DFT results

formula	system	method	remark	result
normal As–As bond plus 2 extra F atoms near the interface of Al₂O₃ with As-terminated In₀.₅Ga₀.₅As(001)	1.2 Å into the In0.5Ga0.5As from interface 1, the upper As-terminated (001) face of In0.5Ga0.5As against Al2O3	TASK	one site in one model; a metastable level in HSE06; the passivant doesn't stay bonded at the defect; includes a wider rearrangement of the stack; the same calculation in HSE06 missed its lab check	(+2/+1) charge transition level above the VBM of In₀.₅Ga₀.₅As 0.50 eV
In-vacancy defect near the interface of pseudomorphically strained In₀.₅Ga₀.₅As on InP(001)	8.1 Å into the In0.5Ga0.5As from interface 1, at a site bonded to 4 As	DFT-r2SCAN	one site in one model; one charge is only metastable; the same calculation in HSE06 missed its lab check	(-2/-3) charge transition level above the VBM of In₀.₅Ga₀.₅As 0.41 eV